Computed values

Calculations on CuGaOSe (space group P3m1) (pressurized to 5 GPa) with DFT-r2SCAN yield a volume change of -5.657 %. Calculations on Sn4C2TeSe (space group P-6m2) (at 9 GPa) with DFT-r2SCAN yield a volume change of -8.505 %. With DFT-r2SCAN, we obtain for ordered V₃Te₀.₅Se₀.₅ (space group P3) (pressurized to 6 GPa) a volume change of -2.882 %. With r2SCAN+D3(BJ), we obtain for Zr₃Se₂ (space group I4/mmm) (pressurized to 1.5 GPa) a volume change of -2.270 %. With r2SCAN+rVV10, we obtain for GeSb₄Se₇ (space group P3̄m1) (pressurized to 8 GPa) a volume change of -12.29 %. Calculations on Fe3Co3Pd2 (space group P4mm) (at 3 GPa) with DFT-PBEsol yield a volume change of -1.373 %. With DFT-r2SCAN, we obtain for In₂Al₅P₃As₄ (space group R3m) (pressurized to 1 GPa) a volume change of -1.280 %. Calculations on SrPtGa₂Si (space group I4mm) (pressurized to 2.5 GPa) with DFT-r2SCAN yield a volume change of -2.734 %. Calculations on In₄Al₂NAs₅ (space group P3m1) (pressurized to 4.5 GPa) with DFT-r2SCAN yield a volume change of -5.614 %. With DFT-PBEsol, we obtain for Zn₃S₂Se (space group P6₃mc) (pressurized to 8 GPa) a volume change of -8.559 %. Calculations on tetragonal perovskite monostrontium ruthenate (space group I4/mcm) (pressurized to 4.5 GPa) with DFT-r2SCAN yield a volume change of -2.265 %. With DFT-r2SCAN, we obtain for ScHfN (space group P6̄m2) (pressurized to 5 GPa) a volume change of -3.354 %. Calculations on Nb3Mo2Cu2 (space group R3m) (at 3 GPa) with DFT-r2SCAN yield a volume change of -1.645 %. With DFT-r2SCAN, we obtain for Rh₈Cu (space group I4/mmm) (pressurized to 8 GPa) a volume change of -2.803 %. Calculations on zinc gallium sulfide (space group P3̄m1) (pressurized to 2 GPa) with HSE06+D3 yield a volume change of -5.346 %. Calculations on Ti₃Au₂In (space group P4/mmm) (pressurized to 8 GPa) with DFT-PBEsol yield a volume change of -5.020 %. With DFT-HSE06, we obtain for Na₂ZnSnSe₄ (space group I4̄2m) (pressurized to 4 GPa) a volume change of -10.71 %. With DFT-r2SCAN, we obtain for La₂Ir₃RhGe₄ (space group P4̄m2) (pressurized to 20 GPa) a volume change of -9.559 %. With DFT-r2SCAN, we obtain for ordered La₃In₀.₅Ga₀.₅ (space group P6̄m2) (pressurized to 2 GPa) a volume change of -4.476 %. Calculations on DyPtSb (space group I-4m2) (at 6 GPa) with DFT-PBEsol yield a volume change of -5.040 %. With DFT-r2SCAN, we obtain for Zr₄NiGa (space group P4/mcc) (pressurized to 3 GPa) a volume change of -2.455 %. With DFT-r2SCAN, we obtain for InGa₆As₆Sb (space group R3m) (pressurized to 4 GPa) a volume change of -5.263 %. Calculations on Hf₆NO (space group R3̄) (pressurized to 1.5 GPa) with DFT-r2SCAN yield a volume change of -0.922 %. Calculations on Ta₂NbRu₃ (space group P4/mmm) (pressurized to 20 GPa) with DFT-r2SCAN yield a volume change of -6.862 %. With DFT-PBEsol, we obtain for Fe4Co2PdNi (space group P4mm) (at 4 GPa) a volume change of -1.791 %. Calculations on ordered SnSi₂.₅Ge₀.₅C₃ (space group R3m) (pressurized to 5 GPa) with DFT-r2SCAN yield a volume change of -2.940 %. With r2SCAN+D3(BJ), we obtain for Hf3SSeTe4 (space group P3m1) (at 2 GPa) a volume change of -5.798 %. With DFT-r2SCAN, we obtain for Ni7Ge2Si2 (space group P3m1) (at 3 GPa) a volume change of -1.532 %. With r2SCAN+rVV10, we obtain for ordered Ge₀.₈₇₅Si₀.₁₂₅C (space group R3m) (pressurized to 1 GPa) a volume change of -0.917 %. Calculations on Zr2VS4Se2 (space group P3m1) (at 4 GPa) with r2SCAN+D3(BJ) yield a volume change of -8.711 %. With DFT-r2SCAN, we obtain for Cu3AsS4 (space group I-42m) (at 1.5 GPa) a volume change of -1.780 %. With HSE06+D3, we obtain for bromoform (CHBr₃) (space group P6₃) (pressurized to 4 GPa) a volume change of -25.82 %.